Computed values

Zr₂FeCo₃ (R-3m, rhombohedral); r²SCAN; density: 8.05 g/cm³; energy above competing phases: 68 meV/atom; cohesive energy: 5.25 eV/atom; states at Fermi level: 0.73 per eV per atom
schafarzikite (FeSb₂O₄); r2SCAN+U; density: 5.40 g/cm³; energy above competing phases: -15 meV/atom [experimental value: density = 5.53 g/cm³ (schafarzikite, single crystal)]
CuPt-ordered Ga₀.₅Al₀.₅As (R3m, rhombohedral); r2SCAN+rVV10; density: 4.52 g/cm³; energy above competing phases: 3 meV/atom; cohesive energy: 3.75 eV/atom
Cs4InI5 (R-3m); r2SCAN+rVV10; density: 4.77 g/cm³; energy above competing phases: 27 meV/atom; cohesive energy: 2.82 eV/atom
ErNiGeH (P-3m1, trigonal); r²SCAN; density: 8.84 g/cm³; energy above competing phases: 49 meV/atom; states at Fermi level: 0.48 per eV per atom
SrMo₅O₈ (P2₁/c, monoclinic); r²SCAN; density: 7.08 g/cm³; energy above competing phases: -74 meV/atom; cohesive energy: 5.93 eV/atom
Mn7GaN2 (Fm-3m); r²SCAN; density: 6.50 g/cm³; energy above competing phases: 14 meV/atom; cohesive energy: 3.85 eV/atom; states at Fermi level: 0.42 per eV per atom
In2Sb2Te5 (P-3m1); rev-vdW-DF2; density: 6.46 g/cm³; energy above competing phases: 41 meV/atom; states at Fermi level: 0.55 per eV per atom
Cs₂Te₃ (Cmc2₁, orthorhombic); r²SCAN; density: 4.58 g/cm³; energy above competing phases: -24 meV/atom; cohesive energy: 2.55 eV/atom
Cs₃Hg₄ (Immm, orthorhombic); r2SCAN+rVV10; density: 6.54 g/cm³; energy above competing phases: 14 meV/atom; cohesive energy: 1.00 eV/atom; states at Fermi level: 0.72 per eV per atom
La₆Rh₃Au (P2₁/m, monoclinic); r²SCAN; density: 7.49 g/cm³; energy above competing phases: 10 meV/atom; cohesive energy: 5.04 eV/atom; states at Fermi level: 0.57 per eV per atom
Nb₂N (P-3m1, trigonal); r²SCAN; density: 8.08 g/cm³; cohesive energy: 6.80 eV/atom; states at Fermi level: 0.398 per eV per atom [experimental value: Nb2N (β, hexagonal close-packed, P63/mmc): density = 8.32 g/cm³]
fcc Sr; r2SCAN+rVV10; density: 2.59 g/cm³; energy above competing phases: 10 meV/atom; cohesive energy: 1.94 eV/atom; states at Fermi level: 0.69 per eV per atom [experimental value: density = 2.54 g/cm³ (given as specific gravity), cohesive energy = 39 kcal/mol (heat of sublimation)]
RbPt₁₀Ge₄ (P4/mmm, tetragonal), non-spin-polarized; r²SCAN; density: 11.14 g/cm³; cohesive energy: 5.04 eV/atom; states at Fermi level: 0.713 per eV per atom
BaCa₂Al₂Si₂ (Immm, orthorhombic); r²SCAN; density: 2.89 g/cm³; energy above competing phases: 17 meV/atom; cohesive energy: 3.72 eV/atom; states at Fermi level: 0.29 per eV per atom
Ti(CO₃)₂ (P-3, trigonal); r2SCAN+rVV10; density: 2.97 g/cm³; energy above competing phases: 42 meV/atom; cohesive energy: 6.17 eV/atom
Tm3Ru2Cd (P4/mmm); r²SCAN; density: 11.00 g/cm³; energy above competing phases: -9 meV/atom; states at Fermi level: 0.59 per eV per atom
BaPd₃Au₂ (Cmmm, orthorhombic); r²SCAN; density: 11.58 g/cm³; energy above competing phases: 5 meV/atom; cohesive energy: 4.05 eV/atom; states at Fermi level: 0.41 per eV per atom
wurtz-stannite Cu₂CdSiSe₄; r²SCAN; density: 5.40 g/cm³; energy above competing phases: -2 meV/atom; cohesive energy: 3.43 eV/atom
Rh₃B (Cmcm, orthorhombic); r²SCAN; density: 11.06 g/cm³; energy above competing phases: 20 meV/atom; cohesive energy: 5.82 eV/atom; states at Fermi level: 0.96 per eV per atom
Ga₈ZrGe₃Br₃₂ (C2/m, monoclinic); rev-vdW-DF2; density: 4.01 g/cm³; energy above competing phases: 49 meV/atom
Ba3Ti3O6(BO3)2 (P-62m); r²SCAN; density: 5.00 g/cm³; energy above competing phases: 15 meV/atom; cohesive energy: 6.53 eV/atom
Pr₂CoGa₄Si₂ (I4/mmm, tetragonal); r²SCAN; density: 6.46 g/cm³; energy above competing phases: 173 meV/atom; states at Fermi level: 0.26 per eV per atom
Lu₂OsIr₃ (P6₃/mmc, hexagonal); r2SCAN+rVV10; density: 18.09 g/cm³; energy above competing phases: -2 meV/atom; cohesive energy: 7.53 eV/atom; states at Fermi level: 0.81 per eV per atom